lead bismuth oxyiodide in P4/mmm (temperature: 300, doping: 20) was studied in r²SCAN, where its complexity factor with 10²⁰ electrons per cm³ at 300 K equals 0.7, its ratio of the best axis's peak power factor with electrons at 300 K to the worst axis's at that doping equals 64.8, its complexity factor with 10²⁰ holes per cm³ at 300 K equals 2.7 and its ratio of the best axis's peak power factor with holes at 300 K to the worst axis's at that doping equals 384.4.